Computed values

Within PET-MAD-S 1.6+D3(BJ) (machine-learned potential), the (110) facet of chalcopyrite AgGaS2 (space group I-42d) (8.2 Å thick layer) is found to have a surface energy of 0.6 J/m².
The (11-20) facet of LuCuS2 (space group P3m1) (7.6 Å thick layer) was studied in PBE+D3(BJ) (remark: doubtful: it includes the strain energy of another functional's geometry), where its surface energy equals 1.0 J/m².
The (010) surface of Al3NPSb (space group Cm) (3.6 Å film) was studied in r²SCAN+D3(BJ) (remark: doubtful: it includes the strain energy of another functional's geometry), where its surface energy equals 0.6 J/m².
The (100) facet of Si3C2Ge (space group Imm2) (9.6 Å thick layer) was studied in PET-OMAD-S (machine-learned potential), where its surface energy equals 1.6 J/m².
The (101) facet of AgAu (space group P4/mmm) (14.1 Å thick layer) was studied in EAM (force field), where its surface energy equals 1.0 J/m².
The (100) facet of α-cristobalite SiO2 (space group P4_32_12) (5.0 Å thick layer) was studied in MACE-MPA-0 (machine-learned potential), where its surface energy equals 0.7 J/m². As measured, SiO2 (phase not stated) has a mean surface energy of 0.3 J/m².
The (110) facet of TiNbRu2 (space group P4/mmm) (6.5 Å thick layer) was studied in DFT (PBEsol), where its surface energy equals 2.6 J/m².
The (111) facet of NiAg3 (space group Pm-3m) (4.5 Å thick layer) was studied in EAM (force field), where its surface energy equals 1.0 J/m².
Within MACE-MPA-0 (machine-learned potential), the (010) surface of In3AuSn (space group Cm) (5.2 Å film) is found to have a surface energy of 0.4 J/m².
The (110) facet of Nb5CN4 (space group I4/m) (19.7 Å thick layer) was studied in DFT (PBEsol), where its surface energy equals 1.8 J/m².
Within MACE-MPA-0+D3(BJ) (machine-learned potential), the (010) facet of Sn3SiGe2C6 (space group Cm) (5.1 Å thick layer) is found to have a surface energy of 1.5 J/m².
Within DFT (PBEsol), the (100) facet of FeNbO4 (space group Cmmm) (9.8 Å thick layer) (remark: not the ground state) is found to have a surface energy of 1.1 J/m².
Within CHGNet 0.3.0 (machine-learned potential), the (010) facet of Ta2AsP (space group Imm2) (5.1 Å thick layer) is found to have a surface energy of 1.6 J/m².
Within PET-OMat-S (machine-learned potential), the (010) facet of CoNiB2 (space group Amm2) (4.3 Å thick layer) is found to have a surface energy of 2.8 J/m².
Within MACE-MPA-0 (machine-learned potential), the (001) facet of Pd2Ni3 (space group Immm) (20.3 Å thick layer) is found to have a surface energy of 1.6 J/m².
The (10-10) surface of hcp Cd (space group P63/mmc) (10.2 Å film) was studied in DFT (PBEsol) (remark: doubtful), where its surface energy equals 0.5 J/m². In the lab, Cd (phase not stated) shows a mean surface energy of 0.67 J/m² (573 K).
Within optB88-vdW, the (010) facet of Ti3MoN2 (space group Imm2) (8.3 Å thick layer) (remark: doubtful: it includes the strain energy of another functional's geometry) is found to have a surface energy of 2.1 J/m².
The (11-20) surface of Cd2SSe (space group P3m1) (6.3 Å film) was studied in DFT (PBEsol), where its surface energy equals 0.4 J/m².
The (11-20) facet of Pb4CdSTe4 (space group R3m) (4.4 Å thick layer) was studied in DFT-LDA (remark: doubtful: it includes the strain energy of another functional's geometry), where its surface energy equals 0.3 J/m².
Within DFT (PBEsol), the (10-10) facet of Hf2ZrC3 (space group P-3m1) (8.5 Å thick layer) is found to have a surface energy of 4.2 J/m².
The (100) facet of ScCu2PS2 (space group I4/mmm) (3.7 Å thick layer) was studied in PET-OMat-S (machine-learned potential), where its surface energy equals 0.6 J/m².
The (001) surface of MnP-type NiSi (space group Pnma) (11.2 Å film) was studied in DFT (PBEsol) (remark: doubtful: it includes the strain energy of another functional's geometry), where its surface energy equals 2.1 J/m².
The (11-20) facet of AuCu (space group P-6m2) (5.7 Å thick layer) was studied in EAM (force field), where its surface energy equals 1.6 J/m².
Within revPBE, the (10-10) facet of AlCu (space group R-3m) (4.8 Å thick layer) (remark: doubtful: it includes the strain energy of another functional's geometry) is found to have a surface energy of 1.2 J/m².
Within DFT-LDA, the (100) facet of HfO2 (space group Pca2_1) (5.2 Å thick layer) (remark: doubtful: it includes the strain energy of another functional's geometry) is found to have a surface energy of 1.8 J/m².
Within PBEsol+D3, the (11-20) facet of Cd2PI (space group P3m1) (6.5 Å thick layer) (remark: doubtful: it includes the strain energy of another functional's geometry) is found to have a surface energy of 0.4 J/m².
The (11-20) facet of wurtzite InSb (space group P6_3mc) (9.2 Å thick layer) was studied in r2SCAN meta-GGA, where its surface energy equals 0.4 J/m².
The (100) surface of YNbO4 (space group P21) (10.4 Å film) was studied in r2SCAN meta-GGA (remark: doubtful: it includes the strain energy of another functional's geometry), where its surface energy equals 1.1 J/m².
Within optB86b-vdW, the (0001) facet of hexagonal close-packed Pd (11.4 Å thick layer) is found to have a surface energy of 1.7 J/m². Measurements on Pd (fcc, Fm-3m) find a mean surface energy of 2.1 J/m².
The (11-20) facet of VGe2Sb (space group R3m) (5.5 Å thick layer) was studied in PET-OMAD-S (machine-learned potential), where its surface energy equals 0.8 J/m².
The (010) facet of TlAlPAs (space group Pm) (14.6 Å thick layer) was studied in PET-OMat-S (machine-learned potential), where its surface energy equals 0.4 J/m².
The (11-20) facet of LiFeN (space group P6_3mc) (7.3 Å thick layer) was studied in DFT (PBEsol) (remark: doubtful), where its surface energy equals 1.8 J/m².